{"formula": "Ag at the Cu/β-Si3N4 coincidence phase boundary, (111) plane of Cu against (0001) plane of β-Si3N4", "case": "most favorable segregation site, 1 solute per 0.50 nm², supercell with 9:1 surface cells, rotation angle 0°, in-plane strains in Si3N4 of -0.3% and -0.3%", "xc": "DFT (r2SCAN)", "remark": "an idealized interface, with no sites tried inside the Si3N4", "nearest Cu neighbour distance from the Ag solute [Å]": 2.55, "nearest N neighbour distance from the Ag solute [Å]": 3.35, "nearest Si neighbour distance from the Ag solute [Å]": 3.48, "atoms-in-molecules (AIM) charge of the Ag solute atom [e]": -0.09, "μ_Hirshfeld(Ag solute) [μB]": 0.00, "atomic volume of the Ag solute (Voronoi) [Å3]": 14.5}
{"formula": "Ag impurity at the Σ5 (310)[001] symmetric tilt grain boundary in face-centered cubic Cu", "case": "energetically preferred site, 0.81 nm² of boundary area per solute atom", "xc": "DFT (r2SCAN)", "nearest Cu neighbour distance from the Ag solute [Å]": 2.66, "atoms-in-molecules (AIM) charge of the Ag solute atom [e]": -0.03, "atomic volume of the Ag solute (Voronoi) [Å3]": 14.8}
{"formula": "Ag at the Cu(111)/B1-TaN(111) CSL interface (Ta termination)", "case": "most favorable segregation site, 1 solute per 0.72 nm², supercell with 13:9 surface cells, rotation angle 13.9°, in-plane strains in TaN of -2.3% and -2.3%", "xc": "DFT (r2SCAN)", "remark": "an idealized interface, with no sites tried inside the TaN; the partner has distorted", "nearest Cu neighbour distance from the Ag solute [Å]": 2.53, "atoms-in-molecules (AIM) charge of the Ag solute atom [e]": -0.18, "atomic volume of the Ag solute (Voronoi) [Å3]": 12.7}
{"formula": "Ag_Al substitutional defect at the (101) symmetric [010]-tilt grain boundary in θ-CuAl2", "case": "energetically preferred site, 0.92 nm² of boundary area per solute atom", "xc": "DFT (r2SCAN)", "remark": "a lower structure of the clean boundary exists", "nearest Cu neighbour distance from the Ag solute [Å]": 2.61, "nearest Al neighbour distance from the Ag solute [Å]": 2.82, "atoms-in-molecules (AIM) charge of the Ag solute atom [e]": -0.54, "atomic volume of the Ag solute (Voronoi) [Å3]": 17.7}